We ran r2SCAN+rVV10 on Cs₃Rb₃Se₄Te₂ (P-62m, hexagonal) and found that its volume is 44 Å³ per atom.